α-aluminium oxide, Ir_Al, minimum-energy configuration at every charge state
functional: DFT (r2SCAN)
remark: not checked against measurements
algebraically smallest eigenvalue of Pij, the elastic dipole tensor, in the 0 charge state (positive if the crystal expands): 10.5 eV
second-largest principal component of the elastic dipole tensor for charge state 0 (positive if the defect expands the lattice): 11.6 eV
largest principal value of the elastic dipole tensor in charge state 0 (positive for lattice expansion): 11.6 eV

4H-silicon carbide (P6_3mc), Ir_i, minimum-energy configuration at every charge state
functional: hybrid DFT (HSE06)
remark: not checked against measurements
min eig(Pij), elastic dipole tensor, q = +1, EF − E_VBM = 0 (positive for expansion): 24.9 eV
intermediate principal value of the elastic dipole tensor (positive = expansive) for charge state +1, Fermi level at the VBM: 31.3 eV
largest principal value of the elastic dipole tensor in charge state +1 with the Fermi level at the VBM (positive for lattice expansion): 33.7 eV

ordered Hf0.5Zr0.5O2 (Pc), O_i-Si_Hf pair, ordered phase of the alloy, minimum-energy defect configuration at each q
functional: DFT (r2SCAN)
remark: not checked against measurements
algebraically smallest eigenvalue of Pij, the elastic dipole tensor, in the 0 charge state (positive if the crystal expands): -1.6 eV
second-largest principal component of the elastic dipole tensor for charge state 0 (positive if the defect expands the lattice): 5.2 eV
largest principal value of the elastic dipole tensor in charge state 0 (positive for lattice expansion): 14.2 eV

IGZO (P2/m), Ga_i, cation-ordered structure, lowest-energy configuration for each charge state
functional: DD-r2SCAN
remark: the same atoms are lower as another defect; not checked against measurements
min eig(Pij), elastic dipole tensor, q = +3, EF − E_VBM = 0 (positive for expansion): 7.6 eV
intermediate principal value of the elastic dipole tensor (positive = expansive) for charge state +3, Fermi level at the VBM: 15.8 eV
largest principal value of the elastic dipole tensor in charge state +3 with the Fermi level at the VBM (positive for lattice expansion): 40.8 eV

monoclinic hafnium dioxide (P2_1/c), Ta_Hf, minimum-energy configuration at every charge state
functional: DD-r2SCAN
remark: not checked against measurements
min eig(Pij), elastic dipole tensor, q = +1, EF − E_VBM = 0 (positive for expansion): -8.7 eV
intermediate principal value of the elastic dipole tensor (positive = expansive) for charge state +1, Fermi level at the VBM: -4.3 eV
largest principal value of the elastic dipole tensor in charge state +1 with the Fermi level at the VBM (positive for lattice expansion): -3.3 eV

α-quartz SiO2 (P3221), As on Si's site, in its lowest form at each charge
functional: DFT (r2SCAN)
remark: not checked against measurements
min eig(Pij), elastic dipole tensor, q = +1, EF − E_VBM = 0 (positive for expansion): -2.5 eV
intermediate principal value of the elastic dipole tensor (positive = expansive) for charge state +1, Fermi level at the VBM: -1.6 eV
largest principal value of the elastic dipole tensor in charge state +1 with the Fermi level at the VBM (positive for lattice expansion): -0.3 eV

diamond cubic silicon (Fd-3m), Mn_i, minimum-energy configuration at every charge state
functional: DD-r2SCAN
algebraically smallest eigenvalue of Pij, the elastic dipole tensor, in the 0 charge state (positive if the crystal expands): 1.0 eV
second-largest principal component of the elastic dipole tensor for charge state 0 (positive if the defect expands the lattice): 1.0 eV
largest principal value of the elastic dipole tensor in charge state 0 (positive for lattice expansion): 3.1 eV

zincblende gallium(III) arsenide (F-43m), O_As-O_As pair, minimum-energy configuration at every charge state
functional: DFT (r2SCAN)
min eig(Pij), elastic dipole tensor, q = +2, EF − E_VBM = 0 (positive for expansion): -18.0 eV
intermediate principal value of the elastic dipole tensor (positive = expansive) for charge state +2, Fermi level at the VBM: -11.4 eV
largest principal value of the elastic dipole tensor in charge state +2 with the Fermi level at the VBM (positive for lattice expansion): -2.2 eV

wurtzite aluminum nitride, Ta_i, lowest-energy state along the hop path
functional: hybrid DFT (HSE06)
remark: the supercell may bias an open shell's anisotropy; not checked against measurements
min eig(Pij), elastic dipole tensor, q = +2, EF − E_VBM = 0 (positive for expansion): 17.1 eV
intermediate principal value of the elastic dipole tensor (positive = expansive) for charge state +2, Fermi level at the VBM: 20.4 eV
largest principal value of the elastic dipole tensor in charge state +2 with the Fermi level at the VBM (positive for lattice expansion): 40.4 eV

β-silicon nitride, Rh_Si, minimum-energy configuration at every charge state
functional: DD-r2SCAN
remark: not checked against measurements
min eig(Pij), elastic dipole tensor, q = +1, EF − E_VBM = 0 (positive for expansion): 4.1 eV
intermediate principal value of the elastic dipole tensor (positive = expansive) for charge state +1, Fermi level at the VBM: 11.2 eV
largest principal value of the elastic dipole tensor in charge state +1 with the Fermi level at the VBM (positive for lattice expansion): 11.8 eV

diamond-cubic Ge (Fd-3m), P on Ge's site next to interstitial H, in its lowest form at each charge
functional: hybrid DFT (HSE06)
algebraically smallest eigenvalue of Pij, the elastic dipole tensor, in the 0 charge state (positive if the crystal expands): -0.8 eV
second-largest principal component of the elastic dipole tensor for charge state 0 (positive if the defect expands the lattice): -0.8 eV
largest principal value of the elastic dipole tensor in charge state 0 (positive for lattice expansion): 4.3 eV

sphalerite (zinc(II) sulfide), V_S-Cl_S pair, lowest-energy state along the hop path
functional: DFT (r2SCAN)
remark: a rival form or path lies close; not checked against measurements
min eig(Pij), elastic dipole tensor, q = +1, EF − E_VBM = 0 (positive for expansion): -8.0 eV
intermediate principal value of the elastic dipole tensor (positive = expansive) for charge state +1, Fermi level at the VBM: -3.4 eV
largest principal value of the elastic dipole tensor in charge state +1 with the Fermi level at the VBM (positive for lattice expansion): -0.5 eV

cubic boron nitride, V_N-C_N pair, minimum-energy configuration at every charge state
functional: DD-r2SCAN
remark: not checked against measurements
algebraically smallest eigenvalue of Pij, the elastic dipole tensor, in the 0 charge state (positive if the crystal expands): 0.3 eV
second-largest principal component of the elastic dipole tensor for charge state 0 (positive if the defect expands the lattice): 1.5 eV
largest principal value of the elastic dipole tensor in charge state 0 (positive for lattice expansion): 4.9 eV

hexagonal lanthanum(III) oxide (P-3m1), V_O-Ge_La pair, minimum-energy configuration at every charge state
functional: hybrid DFT (HSE06)
remark: not checked against measurements
min eig(Pij), elastic dipole tensor, q = +1, EF − E_VBM = 0 (positive for expansion): -6.8 eV
intermediate principal value of the elastic dipole tensor (positive = expansive) for charge state +1, Fermi level at the VBM: -5.2 eV
largest principal value of the elastic dipole tensor in charge state +1 with the Fermi level at the VBM (positive for lattice expansion): 5.4 eV

β-gallia (C2/m), Te_O, minimum-energy configuration at every charge state
functional: hybrid DFT (HSE06)
remark: not checked against measurements
algebraically smallest eigenvalue of Pij, the elastic dipole tensor, in the 0 charge state (positive if the crystal expands): 23.5 eV
second-largest principal component of the elastic dipole tensor for charge state 0 (positive if the defect expands the lattice): 24.1 eV
largest principal value of the elastic dipole tensor in charge state 0 (positive for lattice expansion): 33.9 eV

α-beryllia, H_i-V_Be pair, minimum-energy configuration at every charge state
functional: DD-r2SCAN
remark: not checked against measurements
min eig(Pij), elastic dipole tensor, q = +1, EF − E_VBM = 0 (positive for expansion): 2.1 eV
intermediate principal value of the elastic dipole tensor (positive = expansive) for charge state +1, Fermi level at the VBM: 3.9 eV
largest principal value of the elastic dipole tensor in charge state +1 with the Fermi level at the VBM (positive for lattice expansion): 10.6 eV

wurtzite gallium(III) nitride, V_N-V_Ga pair, minimum-energy configuration at every charge state
functional: hybrid DFT (HSE06)
remark: not checked against measurements
min eig(Pij), elastic dipole tensor, q = -2, EF − E_VBM = 0 (positive for expansion): -4.6 eV
intermediate principal value of the elastic dipole tensor (positive = expansive) for charge state -2, Fermi level at the VBM: -4.6 eV
largest principal value of the elastic dipole tensor in charge state -2 with the Fermi level at the VBM (positive for lattice expansion): 2.5 eV

zircon-type hafnium orthosilicate, Bi_Hf, minimum-energy configuration at every charge state
functional: DD-r2SCAN
remark: the supercell may bias an open shell's anisotropy; not checked against measurements
algebraically smallest eigenvalue of Pij, the elastic dipole tensor, in the 0 charge state (positive if the crystal expands): 10.9 eV
second-largest principal component of the elastic dipole tensor for charge state 0 (positive if the defect expands the lattice): 10.9 eV
largest principal value of the elastic dipole tensor in charge state 0 (positive for lattice expansion): 12.9 eV

tungsten (Im-3m), V_W-Al_W pair, lowest-energy state along the hop path
functional: DFT-PBEsol
remark: this method missed its lab check
P_min, lowest principal value of the elastic dipole tensor Pij (P > 0 for expansion): -15.5 eV
second-largest principal component of the elastic dipole tensor (positive if the defect expands the lattice): -11.6 eV
largest principal value of the elastic dipole tensor (positive for lattice expansion): -11.6 eV

baddeleyite (zirconium oxide), Se_O, minimum-energy configuration at every charge state
functional: DFT (r2SCAN)
remark: the supercell may bias an open shell's anisotropy; not checked against measurements
min eig(Pij), elastic dipole tensor, q = -1, EF − E_VBM = 0 (positive for expansion): 1.3 eV
intermediate principal value of the elastic dipole tensor (positive = expansive) for charge state -1, Fermi level at the VBM: 12.7 eV
largest principal value of the elastic dipole tensor in charge state -1 with the Fermi level at the VBM (positive for lattice expansion): 27.2 eV

C54 TiSi2 (Fddd), Cr on Ti's site next to a vacancy of Ti, in the lowest form on its migration path
functional: RPBE
remark: a rival form or path lies close; not checked against measurements
P_min, lowest principal value of the elastic dipole tensor Pij (P > 0 for expansion): -12.3 eV
second-largest principal component of the elastic dipole tensor (positive if the defect expands the lattice): -10.1 eV
largest principal value of the elastic dipole tensor (positive for lattice expansion): -7.0 eV

hcp ruthenium metal, V_Ru-W_Ru pair, lowest-energy state along the hop path
functional: DFT-PBEsol
remark: a rival form or path lies close; this method missed its lab check
P_min, lowest principal value of the elastic dipole tensor Pij (P > 0 for expansion): -5.8 eV
second-largest principal component of the elastic dipole tensor (positive if the defect expands the lattice): -4.2 eV
largest principal value of the elastic dipole tensor (positive for lattice expansion): -2.5 eV

wurtzite ZnO (P63mc), Cu on Zn's site, in its lowest form at each charge
functional: hybrid DFT (HSE06)
remark: not checked against measurements
min eig(Pij), elastic dipole tensor, q = +1, EF − E_VBM = 0 (positive for expansion): -1.2 eV
intermediate principal value of the elastic dipole tensor (positive = expansive) for charge state +1, Fermi level at the VBM: 0.0 eV
largest principal value of the elastic dipole tensor in charge state +1 with the Fermi level at the VBM (positive for lattice expansion): 3.2 eV

alpha-MoSi2 (I4/mmm), Ru on Mo's site
functional: DFT (r2SCAN)
remark: not checked against measurements
P_min, lowest principal value of the elastic dipole tensor Pij (P > 0 for expansion): -6.5 eV
second-largest principal component of the elastic dipole tensor (positive if the defect expands the lattice): -1.2 eV
largest principal value of the elastic dipole tensor (positive for lattice expansion): -1.2 eV

zincblende gallium(III) phosphide (F-43m), O_i, lowest-energy state along the hop path
functional: DFT-PBEsol
remark: not checked against measurements
algebraically smallest eigenvalue of Pij, the elastic dipole tensor, in the 0 charge state (positive if the crystal expands): 2.4 eV
second-largest principal component of the elastic dipole tensor for charge state 0 (positive if the defect expands the lattice): 2.5 eV
largest principal value of the elastic dipole tensor in charge state 0 (positive for lattice expansion): 14.1 eV

rutile germanium oxide (P4_2/mnm), Co_Ge, minimum-energy configuration at every charge state
functional: DFT (r2SCAN)
remark: the supercell may bias an open shell's anisotropy; not checked against measurements
min eig(Pij), elastic dipole tensor, q = -2, EF − E_VBM = 0 (positive for expansion): 6.8 eV
intermediate principal value of the elastic dipole tensor (positive = expansive) for charge state -2, Fermi level at the VBM: 13.8 eV
largest principal value of the elastic dipole tensor in charge state -2 with the Fermi level at the VBM (positive for lattice expansion): 14.2 eV

cubic indium sesquioxide, Y_In, minimum-energy configuration at every charge state
functional: HSEsol
remark: the supercell may bias an open shell's anisotropy; not checked against measurements
min eig(Pij), elastic dipole tensor, q = +1, EF − E_VBM = 0 (positive for expansion): 2.2 eV
intermediate principal value of the elastic dipole tensor (positive = expansive) for charge state +1, Fermi level at the VBM: 8.1 eV
largest principal value of the elastic dipole tensor in charge state +1 with the Fermi level at the VBM (positive for lattice expansion): 10.0 eV

cubic Y2O3 (Ia-3), interstitial H next to interstitial O, in its lowest form at each charge
functional: DD-r2SCAN
remark: not checked against measurements
min eig(Pij), elastic dipole tensor, q = -1, EF − E_VBM = 0 (positive for expansion): 5.2 eV
intermediate principal value of the elastic dipole tensor (positive = expansive) for charge state -1, Fermi level at the VBM: 7.0 eV
largest principal value of the elastic dipole tensor in charge state -1 with the Fermi level at the VBM (positive for lattice expansion): 14.8 eV

zircon (ZrSiO4), La_Zr, minimum-energy configuration at every charge state
functional: HSEsol
remark: the supercell may bias an open shell's anisotropy; not checked against measurements
min eig(Pij), elastic dipole tensor, q = +1, EF − E_VBM = 0 (positive for expansion): 24.3 eV
intermediate principal value of the elastic dipole tensor (positive = expansive) for charge state +1, Fermi level at the VBM: 25.2 eV
largest principal value of the elastic dipole tensor in charge state +1 with the Fermi level at the VBM (positive for lattice expansion): 31.5 eV

body-centered cubic niobium metal, V_Nb-Al_Nb pair, lowest-energy state along the hop path
functional: RPBE
remark: a rival form or path lies close; the same calculation in PBEsol missed its lab check
P_min, lowest principal value of the elastic dipole tensor Pij (P > 0 for expansion): -11.8 eV
second-largest principal component of the elastic dipole tensor (positive if the defect expands the lattice): -11.8 eV
largest principal value of the elastic dipole tensor (positive for lattice expansion): -8.7 eV

zinc-blende InP (F-43m), P on In's site, in its lowest form at each charge
functional: hybrid DFT (HSE06)
min eig(Pij), elastic dipole tensor, q = +1, EF − E_VBM = 0 (positive for expansion): -7.0 eV
intermediate principal value of the elastic dipole tensor (positive = expansive) for charge state +1, Fermi level at the VBM: -7.0 eV
largest principal value of the elastic dipole tensor in charge state +1 with the Fermi level at the VBM (positive for lattice expansion): 1.1 eV

MnP-type NiSi (Pnma), vacancy of Si
functional: RPBE
remark: not checked against measurements
P_min, lowest principal value of the elastic dipole tensor Pij (P > 0 for expansion): -8.6 eV
second-largest principal component of the elastic dipole tensor (positive if the defect expands the lattice): -5.7 eV
largest principal value of the elastic dipole tensor (positive for lattice expansion): -0.5 eV